First-principles data

* wurtzite gallium nitride, vacancy-F pair (Va_Ga–F_i), charge +1, spin 3/2, about C3v symmetry, nucleus: Ga with 4 N at 1.94 to 1.95 Å, 3.46 Å from the atom with the most spin, mean of 3 alike: HSE06 (remark: a state with opposed spins is lower; the ground state is unsure; the isotropic part lacks core polarization) isotropic hf interaction constant a of ⁶⁹Ga -2.35 MHz, b(⁶⁹Ga) (axial hf term, A∥ = a + 2b) 0.21 MHz